Computed values

rev-vdW-DF2 gives the splitting of surface-bound SiHN(C(CH<sub>3</sub>)(NCH<sub>3</sub>))(CH<sub>3</sub>) into surface-bound SiN(C(CH<sub>3</sub>)(NCH<sub>3</sub>))(CH<sub>3</sub>) and one hydrogen adatom on the (0001) face of ruthenium (remark: not checked against measurements) a ΔE<sub>r</sub> (each adsorbed species calculated separately) of -0.16 eV.
rev-vdW-DF2 gives the reaction step from Al(CH<sub>3</sub>)<sub>3</sub>* and MoOCl<sub>4</sub>* to Al(CH<sub>3</sub>)<sub>3</sub>Cl* and MoOCl<sub>3</sub>* on the Mo(321) facet (remark: this method puts whole depositions too far uphill) a ΔE<sub>r</sub> (each adsorbed species calculated separately) of -0.31 eV.